Formula; System; Functional; Remark; Width of a shear domain wall (Frenkel-Kontorova model) [nm]
parallel MoSe₂ bilayer whose stacking order changes from AbA BcB to AbA CaC as one layer slides over the other; under a vertical pressure of 2 GPa, sites lettered from the bottom, anions in capitals; optB86b-vdW; "the same calculation in r2SCAN+rVV10 missed its lab check; sensitive to the choice of valence shells"; 2.83
parallel-aligned BN homobilayer undergoing in-plane interlayer translation from Ab Bc to Ab Ca registry; at -4% biaxial strain, sites lettered from the bottom, anions in capitals; LDA; the same calculation in r2SCAN+rVV10 missed its lab check; 6.92
antiparallel bilayer SnS₂ sliding from AbC AcB to AbC BaC stacking; at +2% biaxial strain, sites lettered from the bottom, anions in capitals; rev-vdW-DF2; "the same calculation in r2SCAN+rVV10 missed its lab check; sensitive to the choice of valence shells"; 3.09
a parallel bilayer of WSe2 sliding from AbA BcB to AbA CaC stacking; at -1% biaxial strain, sites lettered from the bottom, anions in capitals; r2SCAN+rVV10; this method missed its lab check; 4.64
a parallel bilayer of GaS sliding from AbbA BccB to AbbA CaaC stacking; sites lettered from the bottom, anions in capitals; LDA; the same calculation in r2SCAN+rVV10 missed its lab check; 4.34
antiparallel bilayer PtS₂ sliding from AbC AcB to AbC BaC stacking; at -2% biaxial strain, sites lettered from the bottom, anions in capitals; LDA; the same calculation in r2SCAN+rVV10 missed its lab check; 2.69
antiparallel bilayer SnSe₂ sliding from AbC AcB to AbC BaC stacking; under a vertical pressure of 1 GPa, sites lettered from the bottom, anions in capitals; LDA; the same calculation in r2SCAN+rVV10 missed its lab check; 2.27
antiparallel bilayer PtSe₂ sliding from AbC AcB to AbC BaC stacking; under a vertical pressure of 1 GPa, sites lettered from the bottom, anions in capitals; LDA; the same calculation in r2SCAN+rVV10 missed its lab check; 2.18
parallel InSe bilayer along the AbbA BccB → AbbA CaaC sliding path; at -1% biaxial strain, sites lettered from the bottom, anions in capitals; optB86b-vdW; "the same calculation in r2SCAN+rVV10 missed its lab check; sensitive to the choice of valence shells"; 3.47